Calculated properties

DFT (r2SCAN) run on a-InGaZnO4 (cooling rate 3 K/ps), Ga atom (bonded to 4 O; 3.36 Å from the defect) at an O vacancy holding two H (charge +2; as one H on metal and a hydroxyl; the missing O was bonded to 1 In, 1 Ga and 1 Zn; nearest metals In at 2.0 Å, Ga at 2.0 Å, Zn at 2.5 Å, Zn at 2.9 Å and Ga at 2.9 Å) (remark: such values missed their lab check; a learned potential made the glass) finished: ⁷¹Ga QCC (C_Q) = -10.8 MHz, quadrupole asymmetry parameter η = 0.38